Computed values

reaction 2 MoO2Cl2(g) → Mo(s) + MoCl4(g) + 2 O2(g)
functional: ωB97M-V with measured sublimation enthalpies
remark: this method missed its lab check
298 K reaction enthalpy: 8.07 eV